Q: What does r²SCAN+U give for Ac3Ni2ScO9 (P-3m1)?
A: The ⟨V_Bader⟩(Ni) is 7.2 Å3, the ⟨V_Bader⟩(Sc) is 7.6 Å3, the ⟨V_Bader⟩(Ac) is 19.9 Å3 and the ⟨V_Bader⟩(O) is 11.6 Å3.

Q: What does r2SCAN give for Cd2PaVO6 (R3)?
A: The ab-plane effective electron mass is 0.76 m0 and the effective electron mass in the c direction is 1.8 m0.